Q: What does PBEsol give for Au5Ag4Ge (P4/mmm, No. 123)?
A: The atomic volume is 17 Å³/atom.

Q: What does vdW-DF3-opt1 give for CaYPd4Ga2 (P-6m2, No. 187)?
A: The DOS within ~0.4 eV of E_F is 0.481 states/eV per atom.

Q: What does r2SCAN give for Sr2IrPtSi2 (P-4m2, No. 115)?
A: The atomic volume is 25 Å³/atom.

Task: estimate the optB88-vdW result for the point defect Al_Sn in ordered Sn0.125Si0.875 (P2_1/m, No. 11) (12.5% Al).
Answer: DOS within ~0.4 eV of E_F 0.128 states/eV per atom

Task: estimate the r2SCAN result for Rh2NiAl3 (P2/m, No. 10).
Answer: atomic volume 13 Å³/atom

Q: What does r2SCAN+rVV10+SOC give for the point defect Hg_In in LiZrPdIn (F-43m, No. 216) (1 in 8)?
A: The energy of substitution is 0.9 eV.

Task: estimate the LDA result for ordered Hf0.5Ti0.5I3 (P-31m, No. 162).
Answer: DOS within ~0.4 eV of E_F 0.527 states/eV per atom, near-E_F spin polarization 56.24 % and largest local spin magnetic moment μ_spin 0.758 μ_B

Q: What does LDA give for a (100) slab of CoCrAs2 (Pmn2_1, No. 31) (5.2 Å film)?
A: The work function is 4.8 eV.

Q: What does PBEsol+D3(BJ) give for CsH2I (Pmmn)?
A: The calculated widest band gap in the vicinity of the Fermi level is 4.371 eV and the calculated highest occupied to lowest unoccupied eigenvalue gap is 4.371 eV.

Q: What does PBEsol give for the point defect Sb_P^× in Al3PAsSb (C222_1, No. 20) (24-atom cell) (remark: doubtful: it relaxed to a cell whose proportions differ from the given one's by over 8%)?
A: The calculated widest band gap in the vicinity of the Fermi level is 0.829 eV and the calculated highest occupied to lowest unoccupied eigenvalue gap is 0.829 eV.

Q: What does HSE06 give for MgCd2ZnTe4 (P-42m, No. 111)?
A: The formation energy from the elements is -0.7 eV per atom.

Task: estimate the MS0 result for the point defect Lu_La in LiLa2FeO6 (R-3, No. 148) (1 in 8) (remark: not the ground state).
Answer: total magnetization of the cell 12 μ_B and largest local spin magnetic moment μ_spin 2.361 μ_B

Q: What does EAM (force field) give for the (100) surface of TaW5 (C2/m) (4.8 Å film)?
A: The specific surface energy is 2.9 J/m2.

Q: What does SCAN give for the point defect V_Te^× in Nb5Te (Cmmm, No. 65) (24-atom cell)?
A: The DOS within ~0.4 eV of E_F is 0.901 states/eV per atom.

Task: estimate the PBEsol result for N substituting for Se (site 2 of 3) in Y6AsSe5 (C2/m) (1 in 15).
Answer: DOS within ~0.4 eV of E_F 0.411 states/eV per atom

Task: estimate the r2SCAN+rVV10 result for Ru substituting for Co in BaCoGa6 (P4/mmm) (1 in 4).
Answer: energy of substitution -0.3 eV

Task: estimate the HSE06 result for the (100) surface of Zr2AgAl2 (P4/mbm) (6.6 Å film).
Answer: calculated VBM–CBM gap 0.0 eV

Task: estimate the HSEsol result for the point defect V_N^× (site 1 of 3) in Ta4WC2N3 (P3m1, No. 156) (40-atom cell).
Answer: DOS within ~0.4 eV of E_F 0.216 states/eV per atom

Q: What does r2SCAN give for a (010) slab of Sn3Si6C (Imm2, No. 44) (5.9 Å film)?
A: The DOS within ~0.2 eV of E_F is 0.279 states/eV per atom.

Task: estimate the MACE-MPA-0 (machine-learned potential) result for Ti4IrAu (P4/mmm, No. 123).
Answer: atomic volume 16 Å³/atom

Task: estimate the PBEsol result for the point defect Mo_Ag^× in Mo5RuAgAl (Pmm2, No. 25) (32-atom cell) (remark: doubtful: the average over energy may be far from the value at the Fermi level itself, and can even change the other way).
Answer: DOS within ~0.4 eV of E_F 0.657 states/eV per atom

Task: estimate the r2SCAN result for a neutral Nb vacancy (next to 3 Al, 12 Fe and 1 Ta) in TaNb2Fe8Al (P3m1) (36-atom cell).
Answer: DOS within ~0.4 eV of E_F 0.826 states/eV per atom, near-E_F spin polarization 2.42 %, total magnetization of the cell 47.99 μ_B and largest local spin magnetic moment μ_spin 2.546 μ_B

Q: What does r2SCAN+rVV10 give for a neutral Sn-on-S antisite (next to 5 Pb) in Pb3SnS4 (Amm2) (24-atom cell, from the pure elements)?
A: The formation energy is 3.4 eV.

Q: What does r2SCAN give for a neutral F interstitial in Lu6RuO12 (R-3) (38-atom cell) (remark: doubtful: a reported test of magnetic order or of stability may not show what is said of it)?
A: The max. displacement of host atoms is 2.679 angstrom.

Q: What does HISS give for In2Ga2PSb3 (Cm, No. 8)?
A: The calculated highest occupied to lowest unoccupied eigenvalue gap is 0.000 eV.

Q: What does TASK give for a two-dimensional crystal of In2Sb4Se4Te5?
A: The calculated widest band gap in the vicinity of the Fermi level is 0.919 eV and the calculated highest occupied to lowest unoccupied eigenvalue gap is 0.919 eV.

Q: What does vdW-DF-cx give for the point defect Li_Pt (next to 3 Pt and 3 Te) in Pt2Te3 (C2/m, No. 12) (1 in 12)?
A: The DOS within ~0.4 eV of E_F is 0.375 states/eV per atom.

Q: What does HSE06 give for a (100) film of CaAl2Se4 (about 7 Å thick (on the ordered crystal's own axes), with S for the outermost Se)?
A: The calculated minimum direct band gap is 4.197 eV.

Q: What does HISS+SOC give for Ca3PtAl3Sn2 (P-62m)?
A: The calculated VBM–CBM gap is 0.0 eV.

Q: What does vdW-DF2 give for ZrMnPt2 (I4/mmm, No. 139)?
A: The DOS within ~0.4 eV of E_F is 0.745 states/eV per atom, the near-E_F spin polarization is -51.00 % and the largest local spin magnetic moment μ_spin is 3.268 μ_B.

Task: estimate the r2SCAN-L result for the point defect Ta_Ti in ZrTi2Te6 (P-31m, No. 162) (1 in 6).
Answer: DOS within ~0.4 eV of E_F 0.486 states/eV per atom

Q: What does HSE06 give for a (100) slab of PdAgF4 (about 11 Å thick ({110} on the underlying tetragonal axes), with Cl for the outermost F)?
A: The DOS within ~0.2 eV of E_F is 0.320 states/eV per atom.